Simulation summary

We ran ωB97M-V/SMD//B3LYP-D4 with no outer waters on the [Ge(C$_4$H$_3$O$_6$)(OH)$_3$]²⁻ dianion in the aqueous phase (trigonal bipyramidal, singlet, ligand bound by 1 alcohol O and 1 carboxyl O, protonated at alcohol O; ligand, in any protonation state: L-tartrate) and found that its Ge charge in Knizia's intrinsic atomic orbital scheme is 1.71 e, its intrinsic atomic orbital charge on the L-tartrate ligand is -2.19 e, its mean q$_{IAO}$ per OH ligand is -0.51 e and its IAO partial charge of the most positively charged hydrogen atom is 0.404 e.